Crystal; Space group; Functional; Result
Al2ScPd3; P4/mmm; PBEsol; "lowest q = 0 optical phonon frequency ν_opt (minus sign if imaginary) 84.13 cm⁻¹; phonon-limited in-plane resistivity ρab at 300 K 12.42 μΩ-cm; c-axis resistivity due to electron-phonon scattering at 300 K 16.36 μΩ-cm; electron-phonon coupling strength λ 0.389; electronic mean free path at T = 300 K 10.50 nm"
Y4C2SSe; P-6m2; PBEsol; volume per atom 19.1 Å³/atom